{"compound": "hydroxylated (001) surface of anatase TiO₂ with 4.7 terminal OH groups per nm²", "system": "Si atom (in Cl3Si; bonded to 3 Cl, and to O of the surface) of the adsorbed product of the step O-H* + SiCl4 → O-SiCl3* + HCl, coverage 0.78 per nm²", "method": "r²SCAN+rVV10", "remark": "the real surface's full reconstruction is left out; the product may have lower forms", "shortest Si–Cl bond [Å]": 2.02, "d_max(Si–Cl) [Å]": 2.05, "Si(adsorbate)-O(surface) bond distance [Å]": 1.61, "vertical distance above the highest heavy atom of the adsorbate-free surface [Å]": 1.6}